Simulation summary

## NiPt2 (Cmcm)
r2SCAN + spin-orbit coupling results
orbital moments (spins along b, Ni): 0.007 μB
orbital moments (spins along c, Ni): 0.002 μB